Simulation summary

| Formula | Space group | System | Method | Remark | Result |
|---|---|---|---|---|---|
| single W adatom on suspended single-layer 1H-MoS2 containing one S vacancy in its upper face, at 4% biaxial tension | - | as adsorbed, bottom-side approach | r2SCAN+rVV10 | - | Bader charge on the W atom 0.71 e; W magnetic moment (Hirshfeld) 0.00 μ_B; total magnetization 0 μ_B; distance of closest approach between W and S atoms 2.40 angstrom; distance of closest approach between W and Mo atoms 2.44 angstrom |
| zircon-type ZrSiO4 | - | vacant O site next to a vacant Si site, charge state -2 | r2SCAN | - | atoms-in-molecules (AIM) charge of one oxygen atom 2.0 Å from the defect's center -1.16 e; mean QTAIM charge q(O) of 2 atoms 2.2 Å from the centre of the defect -1.18 e; atoms-in-molecules (AIM) charge of one zirconium atom 2.6 Å from the defect's center 2.68 e; mean QTAIM charge q(O) of 2 atoms 3.0 Å from the centre of the defect -1.49 e; atoms-in-molecules (AIM) charge of one zirconium atom 3.0 Å from the defect's center 2.70 e; mean QTAIM charge q(O) of 3 atoms 3.1 Å from the centre of the defect -1.49 e |
| gaseous GeH2(NHMe) | - | name: dihydrido(methylamido)germanium | ωB97M-V//ωB97X-D3(BJ) | not checked against measurements | adiabatic electron affinity EA_ad 1.48 eV |
| 4H-SiC | P6_3mc, hexagonal | Mn substitutional on Si, 4H polytype, charge +1, spin 1, on the hexagonal site of Si, about C3v symmetry, nucleus: C with 4 Si at 1.88 to 1.89 Å, 3.62 Å from the atom with the most spin, mean of 3 alike | PBEsol on HSE06 geometries | may be spin-contaminated | isotropic ¹³C hyperfine coupling constant 0.45 MHz; ¹³C anisotropic hyperfine parameter b (A∥ = a + 2b) 0.56 MHz; integrated spin magnetization in the atom's Voronoi volume 0.001 electrons |
| ScAl3 | Pm-3m, cubic | vacancy-mediated migration of Li, substitutional on the Al site, paired with an Al vacancy, chemical potentials limited by the elemental phases or spontaneous vacancy formation, competing compounds neglected | PBEsol on r2SCAN geometries | the same calculation in r2SCAN missed its lab check; diffusion in real samples may be far faster | activation energy of diffusion with equilibrium vacancies, Al-rich 2.70 eV; activation energy of diffusion with equilibrium vacancies, Sc-rich 2.07 eV |
| SrAg2Si2 | I4/mmm | r2SCAN structure | HSE06 + Boltzmann transport with a constant mean free path | the same calculation in r2SCAN missed its lab check | apparent carrier conc. n_Hall at 295 K (from magnitude of avg. R_H) 13.8 ×10²² cm⁻³; μ_H(295 K) per nm of mean free path 0.292 cm²/(V s) |
| Ru2LuSi2 | I4/mmm, tetragonal | r2SCAN-optimized geometry | PBEsol + Boltzmann transport with a constant relaxation time | the same calculation in r2SCAN missed its lab check on Hall coefficients for a constant mean free path | normal Hall coefficient at 295 K (low field along a, negative for n-type conduction) 1.93 ×10⁻¹⁰ m³/C; ordinary part of the weak-field Hall coefficient at 295 K for H//c (R_H < 0 if electron-like) 1.49 ×10⁻¹⁰ m³/C; low-field ordinary Hall constant at 295 K, averaged over field directions (positive if hole-like) 1.78 ×10⁻¹⁰ m³/C |
| aqueous [Cr(NH3)4(OH)(H2O)]²⁺ | - | octahedral, quartet | B3LYP-D4/C-PCM with no outer waters | - | O-H bond distance (most positive H) 0.972 angstrom; zero-point vibrational energy 507.9 kJ mol⁻¹; number of atoms coordinated to Cr 6 |
| 2H-MoSe2 | - | H interstitial, growth conditions chosen to minimise the dopant's formation energy, H chemical potential -0.71 eV referenced to the element | r2SCAN+rVV10 with HSE06 band edges | not checked against measurements | E_form at the VBM (q = +1) 0.89 eV; E_form at the VBM (q = 0) 1.95 eV; E_form at the VBM (q = -1) 3.29 eV; defect formation energy at mid-gap 1.59 eV |
| initially bare Si(100), with buckled dimers (p(2×2)), after adsorbing 1.7 HF per nm² | - | 1.18 nm² cell | r2SCAN+rVV10 | - | mean Bader charge before modification of surface Si bonded to 1 F of the added atoms 0.32 e; final-state mean Bader charge of surface silicon bonded to 1 added F 0.85 e; initial mean bond distance to back-bonded Si neighbours, intact bonds, for surface Si that takes up 1 added F 2.369 angstrom; final mean length of surviving Si–Si back bonds at surface Si coordinated by 1 added F 2.375 angstrom |
| anatase-phase TiO2 | - | single-domain C2/c film, (112) orientation, biaxial strain of +0.5%, a ≤ b along the ideal anatase axes, fixed cell at 0 K | PBEsol | the same calculation in r2SCAN+rVV10 missed its lab check | average static dielectric constant 53.2; static dielectric constant ε_s normal to the film plane 54.2; static dielectric tensor component ε_aa 64.9; static dielectric constant along b 64.9; static ε_r along c 30.0 |
| Si2H6 on Si-terminated tetragonal MoSi2(112) | - | - | rev-vdW-DF2 | this method missed its lab check | energy of adsorption (negative = exothermic) -0.39 eV; E_form using SiH4 gas and H2 gas as references -0.28 eV |
| indium- and yttrium-codoped wurtzite AlN, with 8.33% and 8.33% of cation sites occupied, respectively | - | zero stress, one Al40In4Y4N48 special quasirandom structure (SQS), single-domain | PBEsol | not checked against measurements | elastic stiffness C11 318 GPa; elastic stiffness C12 134 GPa; elastic stiffness C13 110 GPa; elastic stiffness C33 302 GPa; elastic stiffness C44 90 GPa |
| α-cristobalite SiO2(101) with 2.4 OSiMe3 and 2.4 OH per nm² | - | C atom (in C6H10; bonded to 2 H and 2 C; one of 2 alike) of reacted 3-hexyne (turned into C7H13 (with CH3 from the slab, on Si)), coverage 0.61 per nm² | r2SCAN ΔSCF on r2SCAN+rVV10 geometries | not checked against measurements; one of several forms of this termination; other products may be lower | core-level C 1s binding-energy shift (relative to C bonded to 2 H and 2 C in gaseous hexyne) -2.12 eV; initial-state part of the C 1s shift (relative to C bonded to 2 H and 2 C in gaseous hexyne) -0.98 eV; final-state (screening) part of the C 1s shift (relative to C bonded to 2 H and 2 C in gaseous hexyne) -1.14 eV |
| amorphous-phase MgSiO3 | - | one H2 molecule, lowest-energy solute site in one amorphous cell, centred 2.43 Å from the nearest atom of the solute-free host, minimum solute–host separation r(H–O) = 2.19 Å | rev-vdW-DF2 on r2SCAN+rVV10 geometries | not checked against measurements; a learned potential made the glass | incorporation energy E_inc (free-gas reference, negative means bound) -0.09 eV |
| reaction BF(NH3)(g) → B(NH3)(g) + F(g) | - | - | PBE0-D3(BJ)//ωB97X-D3(BJ) | not checked against measurements | ΔE_diss(0 K) 7.01 eV |
| missing oxygen atom in an amorphous InGaZnO4 network quenched at 3 K/ps | - | - | DD-PBE0 | a learned potential made the glass; not checked against measurements | inter-site standard deviation of the lowest single-step vacancy migration energy, charge +2 0.41 eV |
| amorphous-phase Al3O3N | - | one Ar atom, in the bottleneck ring (5 Al, 1 N, 4 O) of one supercell, centered 0.71 Å from the nearest atom of the undistorted network, nearest contact 2.36 Å (Ar–Al) | rev-vdW-DF2 on r2SCAN+rVV10 geometries | not checked against measurements; a learned potential made the glass; bonds of the glass change; one of the path's saddles is unconfirmed, so the barrier may be too low | overall permeation barrier along the optimal minimum-energy path (MEP) through the glass, referenced to the isolated gas species 5.48 eV; diffusion barrier (highest point on the lowest-barrier path through the glass, relative to the lowest-energy site) 3.41 eV |
| gas-phase ion-pair formation e⁻ + tBu-amd → CH3CNC(CH3)3⁺ + NtBu⁻ + e⁻ | - | parent molecule: the neutral radical of the N,N'-di-tert-butylacetamidinato ligand | B2GP-PLYP-D3(BJ)//ωB97X-D3(BJ) | not checked against measurements | thermochemical threshold at 0 K 7.93 eV |
| alpha-Al2O3 | R-3c, rhombohedral | P substitutional on Al, total magnetization (μB): 0 for q = -2, 1 for q = -3 | HSE06 | one charge is never the lowest (negative U); such barriers missed their lab check, and real ones can be far lower | classical e⁻ capture barrier (CCD curve crossing, q_initial = -2) 0.25 eV |
| the gas-phase dissociative electron attachment e⁻ + C(OH) → C⁻ + OH | - | - | CCSD(T)//ωB97X-D3(BJ) | not checked against measurements | thermochemical threshold at 0 K 4.20 eV |
| surface reaction Ru(C2H5)(CO)2_ads → Ru(CO)2_ads + C2H5_ads over Ru(10-11) | - | - | rev-vdW-DF2 | the barrier may be far too high, as the path may not begin at the reactant's lowest pose | Ru-C separation at the saddle point for the dissociating bond 2.92 angstrom; transition-state imaginary-mode wavenumber with immobile slab atoms, sign dropped 177 1/cm; net adsorbate charge at the transition state from Bader analysis -0.77 e; ZPE correction to the forward barrier -0.08 eV |
| Au_5 on single-layer WSe2 | - | unreacted with the surface | r2SCAN+rVV10 | this method missed its lab check; the program warned about an electronic state; the flat form isn't level | energy of the heaped or upright form less the flat-lying form -0.09 eV |
| gaseous Al(OtBu)3(C2H7N) (C2H7N has SMILES CNC) | - | from the crystal with space group P21/c, 4 formula units per primitive cell, hypothetical packing copied from the Ga analogue, an ordered model of a disordered crystal | rev-vdW-DF2 | - | total dipole moment 3.64 D; average length of the Al–O bonds 1.730 angstrom; average length of the Al–N bonds 2.018 angstrom |
| the aqueous cleavage of the Si-O bond of Si(OSiH3)(OH)2-OSiH3 (a cluster model of SiO2) by NH2OH (by its O) | - | 3 further explicit waters, etchant at 1 mol/L, associative path | PBE0-D3(BJ)/SMD//B3LYP-D4 | this method missed its lab check | Gibbs free energy of association of the separated reactants into the reactant complex at 25 °C 14.0 kJ mol⁻¹; Gibbs free energy of the first transition state (Si-O bond formation) relative to the separated reactants at 25 °C 45.4 kJ mol⁻¹; G(adduct intermediate) − G(separated reactants) at 25 °C 39.0 kJ mol⁻¹; free energy of the second transition state (Si–O bond breaking) relative to the isolated reactants at 25 °C 88.1 kJ mol⁻¹; relative free energy of the product complex (PC) at 25 °C, with the sum of the isolated reactants set to zero 38.5 kJ mol⁻¹ |
| monoclinic HfO2 | P2_1/c, monoclinic | F substitutional on O next to a vacant O site, 4-fold Hf-coordinated O site (mean distance 2.20 Å) and 3-fold Hf-coordinated O site (mean distance 2.08 Å), total magnetic moment 0 μB for q = +1 and 1 μB for q = 0 | DD-r2SCAN + one-dimensional multiphonon theory with HSE06 coupling | from an extrapolated curve; near or past the s-wave limit, so it only shows fast capture; such values missed their lab check badly, and real capture can be far faster | direct multiphonon-emission cross section for conduction-band electron capture at room temperature, q = +1 1.1e-13 cm² |
| β-Si3N4 | P6_3/m, hexagonal | Au interstitial, total magnetization (μB): 1 for q = -2, 0 for q = -3 | r2SCAN | one charge is never the lowest (negative U); such values missed their lab check | structural relaxation energy of the q = -2 state from the atomic positions of the q = -3 state 1.04 eV; mean number of phonons emitted (Huang–Rhys factor) on relaxing in charge state -2 from the charge -3 geometry 16; ħΩ (charge -2, -2/-3 configuration coordinate) 57 meV; structural relaxation energy of the q = -3 state from the atomic positions of the q = -2 state 1.07 eV; mean number of phonons emitted (Huang–Rhys factor) on relaxing in charge state -3 from the charge -2 geometry 15; ħΩ (charge -3, -2/-3 configuration coordinate) 66 meV |
| zinc-blende Ge0.5Si0.5 | F-43m, cubic | Pt substitutional on Si, ordered cell, neutral defect density 1e20 cm⁻³ | r2SCAN + T-matrix and Boltzmann transport | this method missed its lab check; may not be converged in the phonon mesh; rough, as its electronic state depends on the k-points; the real, disordered material conducts heat much less well; rough, as an atom is too loosely held to be harmonic | κ_L at 200 K 18.3 W/mK; κ_L at 400 K 15.7 W/mK; κ_L at 600 K 13.6 W/mK |
| V_O in amorphous In-Ga-Zn-O (In:Ga:Zn = 1:3:6 at. ratio) | - | 154-atom cell, configuration 6 | HSE06 (relaxed in HSE06) + transition-state theory with r2SCAN prefactors | a learned potential made the glass; not checked against measurements; corrected for the glass's own relaxation | log10(D [cm²/s]) (q = +2, T = 100 °C) -21.0; log10(D [cm²/s]) (q = +2, T = 200 °C) -17.3; log10(D [cm²/s]) (q = +2, T = 300 °C) -14.9; log10(D [cm²/s]) (q = +2, T = 400 °C) -13.2 |
| the reaction CHOH* → COH* + H* on Al-terminated Al3Ta(110) | - | - | harmonic transition-state theory on RPBE//rev-vdW-DF2 | - | log10(k_f/s⁻¹) at 200 °C 4.9; log10(k_f/s⁻¹) at 300 °C 6.5; log10(k_f/s⁻¹) at 400 °C 7.7; log10 of the reverse rate constant in s⁻¹ at 300 °C, per site at unit coverages 10.4 |
| elementary step C2H5* + * → CH3CH* + H* on NiSi2(111) with Si termination | - | - | harmonic transition-state theory on r2SCAN+rVV10//rev-vdW-DF2 | the same calculation in rev-vdW-DF2 missed its lab check on barriers | log10(k_f/s⁻¹) at 200 °C -6.2; log10(k_f/s⁻¹) at 300 °C -2.9; log10(k_f/s⁻¹) at 400 °C -0.6; log10 of the reverse rate constant in s⁻¹ at 300 °C, per site at unit coverages 5.9 |
| ordered Hf0.5Zr0.5O2 | Pc, monoclinic | F substitutional on O next to a F substitutional on O, polar orthorhombic structure, (001) planes alternately occupied by hafnium and zirconium, -2 charge state, first oxygen site having 2 Zr neighbors at 2.04–2.16 Å and 1 Hf at 2.13 Å, the second having 2 Zr at 2.03–2.16 Å and 1 Hf at 2.13 Å | r2SCAN | such values missed their lab check, which had only other elements | initial-state Zr 3d core-level binding energy shift relative to the pristine crystal for an atom 1.9 Å from the defect center -1.46 eV; initial-state Hf 4f core-level binding energy shift relative to the pristine crystal for an atom 2.2 Å from the defect center -0.01 eV; initial-state Zr 3d core-level binding energy shift relative to the pristine crystal for an atom 2.7 Å from the defect center -1.19 eV; initial-state Hf 4f core-level binding energy shift relative to the pristine crystal for an atom 2.9 Å from the defect center -0.07 eV; initial-state Zr 3d core-level binding energy shift relative to the pristine crystal for an atom 3.5 Å from the defect center -0.07 eV; initial-state Hf 4f core-level binding energy shift relative to the pristine crystal for an atom 3.8 Å from the defect center -0.46 eV |